Within LDA, the NbWMo (100) surface (Fmm2, #42) (6.4 Å film) is found to have a density of states within about 0.2 eV of the Fermi level of 1.421 states/eV per atom.